Calculated properties

compound; symmetry; system; functional; result
Nb3AlCN3; Pmm2; B substituting for C, 1 in 4; DFT (PBE); ΔE_sub 0.60 eV
Al1 Ga2 In3 N6; Cm; -; PBEsol+D3; formation energy from the elements -0.55 eV per atom